DFT (PBEsol) predicts that the V_Al⁰ defect (next to 3 Ag and 9 Al) in rhombohedral Al₃Ag₂ (R-3m, rhombohedral) (35-atom cell) has a density of states within about 0.4 eV of the Fermi level of 0.349 states/eV per atom. DFT (r2SCAN) predicts that the Y_U defect in cubic Tl₃U (Pm-3m, cubic) (1 in 8) has a density of states within about 0.4 eV of the Fermi level of 0.758 states/eV per atom, a spin polarisation near the Fermi level of 5.81 %, a net spin moment of the cell of 0.782 μB and a largest spin moment on one atom of 2.689 μB. hybrid DFT (HSE06) gives the V_S⁰ defect (next to 3 Mo) in monoclinic Mo₃NbS₃Se₅ (Cm, monoclinic) (24-atom cell) a density of states within about 0.4 eV of the Fermi level of 0.243 states/eV per atom. DFT (PBEsol) predicts that monoclinic Ti₅NbO₁₂ (C2/m, monoclinic) has a density of states within about 0.4 eV of the Fermi level of 0.433 states/eV per atom. DFT (PBEsol) gives the Co_Fe defect in rhombohedral FeSc₂SrO₆ (R-3, rhombohedral) (1 in 4) a density of states within about 0.4 eV of the Fermi level of 0.391 states/eV per atom, a spin polarisation near the Fermi level of -78.28 %, a net spin moment of the cell of 7 μB and a largest spin moment on one atom of 1.802 μB. r²SCAN+SOC predicts that Tl substituting for Ga in VGa2Al8 (P-1) (1 in 6) has a density of states within about 0.4 eV of the Fermi level of 0.398 states/eV per atom. DFT (PBEsol) gives the Ni_Si defect (next to 3 Co, 3 Mo, 1 Ru and 3 Si) in trigonal Co₂RuMo₃Si₃ (P3m1, trigonal) (1 in 12) a density of states within about 0.4 eV of the Fermi level of 0.701 states/eV per atom. r²SCAN+rVV10 gives a neutral Al vacancy (14-fold site) in CoNi2Cu3Al6 (Cmmm) (24-atom cell) a density of states within about 0.4 eV of the Fermi level of 0.344 states/eV per atom, a spin polarisation near the Fermi level of -7.24 %, a net spin moment of the cell of 1.768 μB and a largest spin moment on one atom of 0.952 μB.